Simulation summary

r²SCAN predicts that an orthorhombic NbRh(001) slab (space group Pmma) (Nb-terminated, with 2 Rh beneath) has a work function of 4.34 eV.
r²SCAN+rVV10 predicts that a trigonal CaZn$_2$Sb$_2$(0001) slab (space group P-3m1) (Zn-terminated, with Sb beneath) has a tensile surface stress averaged over directions of -0.1 N/m.
r²SCAN gives a neutral S vacancy in BaErCuS3 (space group Cmcm) (site 4c at 0 0.94 0.25, S-rich) a unrelaxed formation energy of 4.62 eV and a change of net moment without 4f moments of 0.0 μB.
r²SCAN predicts that a neutral vacancy on the O sublattice in scheelite-type CaWO$_4$ (O-rich limit) has a unrelaxed formation energy of 5.93 eV and a change of net moment of 0.0 μB.
r²SCAN predicts that the (100) surface plane of monoclinic YO(OH) (space group P2$_1$/m) (H-terminated, with 2 O beneath) has an outer atoms move out from slab middle (H) of -0.04 Å.
r²SCAN with HSE06 band edges predicts that interstitial P in GaAlP2 (space group R3m) has an emission width at 300 K (electron capture at charge 0) of 0.26 eV.
r²SCAN with HSE06 band edges gives interstitial Ge in BeGeN2 (space group I-42d) a unpaired electrons (charge +4) of 0.00, a unpaired electrons (charge +3) of 1, a unpaired electrons (charge +2) of 0.00, a unpaired electrons (charge 0) of 0.00 and a unpaired electrons (charge -1) of 1.
r²SCAN with HSE06 band edges gives F replacing Se in hexagonal Zr$_2$N$_2$Se (space group P6$_3$/mmc) (in the growth regime where the defect forms most readily) a formation energy with Fermi level in mid gap of 0.24 eV.
r²SCAN with HSE06 band edges predicts that Mg vacancy in MgZnSeS (space group P3m1) has a zero phonon line (electron capture at charge -1) of 0.94 eV, a relaxation energy (electron capture at charge -1) of 0.39 eV, a mean phonon energy (electron capture at charge -1) of 29 meV, a lower bound on the Huang Rhys factor (electron capture at charge -1) of 13.4, a classical barrier to nonradiative capture (electron capture at charge -1) of 0.19 eV and an emission peak if radiative (electron capture at charge -1) of 0.55 eV.
r²SCAN gives a monoclinic SrGa$_2$O$_4$(100) slab (space group P2$_1$/c) (terminated by half a plane of O, with half a plane of Sr, half a plane of O and O beneath, from the bulk band edges) an electron affinity of 2.14 eV.
HSE gives the (010) surface of Zn3Te2Se (space group Cc) (ending in Zn2TeSe over Zn2TeSe, from the bulk band edges) an electron affinity of 3.55 eV.
r²SCAN predicts that a Schottky defect pair in rock-salt RbF has a formation energy (far apart and fully charged) of 2.19 eV.